Calculated properties

Compound  Space group  Functional  E_mix (ref. NbW₃S₃Se₅ and NbMo₃S₃Se₅, both Pm) [meV atom⁻¹]
WMo₂NbS₃Se₅  Pm  PBE+D3(BJ)  -3.913